Simulation summary

[r²SCAN] Ag16Cd7TiSi8O32 in P1: mean atomic volume = 13.7 Å³ per atom